First-principles data

Calculations on monoclinic C2H7ClN4O5 (#14) (pressure: 6 GPa) with optB88-vdW yield a calculated band gap of 4.77 eV. With hybrid DFT (HSE06), we obtain for orthorhombic Ag1 Ni1 (#51) (treated as non-magnetic) a calculated band gap of 0.00 eV.